Mo<sub>3</sub>Rh<sub>5</sub> (space group Amm2), neutral Rh vacancy (V<sub>Rh</sub>) (site 3 of 3), 32-atom supercell, Rh-rich conditions | HSE06 (remark: doubtful: it includes the strain energy of another functional's geometry) | defect formation energy 3.50 eV